{"formula": "vacant O site in amorphous Ga–Zn oxide (Ga:Zn = 1:2)", "case": "156-atom sample no. 2, Fermi level at the conduction band minimum, against ½O2", "xc": "HISS", "remark": "a learned potential made the glass; not checked against measurements", "formation energy at the most stable site (charge +2) [eV]": 3.56}